Crystal  Space group  Case  Method  Remark  Result
Er2Si2O7  C2/m  (110) surface, 5.3 Å film  HSE06  -  largest atomic spin magnetic moment 2.953 μ_B
Ba2 Rh2 Zn1(11-20)  R-3m  film 6.7 angstroms in thickness  PBEsol  -  surface energy σ 0.69 J/m^2
UB12 (uranium dodecaboride)  Fm-3m  (001) slab, film 7.4 angstroms in thickness  MS-PBEl  -  mean density of states in a window of roughly ±0.2 eV centred on EF 0.570 states/eV per atom
Ag4 In5(100)  C2/m  film 15.0 angstroms in thickness  HISS  doubtful  mean density of states in a window of roughly ±0.2 eV centred on EF 0.355 states/eV per atom
ErVO4 (erbium vanadate)  I4_1/a  (001) slab, film 5.5 angstroms in thickness  PBEsol  -  ionization energy 6.90 eV
Cr3 Te8 Ti1  R-3m  freestanding sheet, 1 ML  TM  -  magnetic moment 0.65 μB per atom
Cd2 F5 K1(100)  Immm  film 7.0 angstroms in thickness  HSE06  -  average nearest-neighbour interatomic distance 2.228 Å; separation of the film's two opposite outermost atomic planes 5.970 Å; shortest interatomic distance 2.134 Å
Al1 Ca1 Ni1  -  (010)-oriented film, ca. 8 Å thick, in the ordered crystal's own setting, outermost Ni sites occupied by Co  r²SCAN  -  mean density of states in a window of roughly ±0.2 eV centred on EF 0.677 states/eV per atom; near-EF spin polarization -10.06 %; largest atomic spin magnetic moment 1.640 μ_B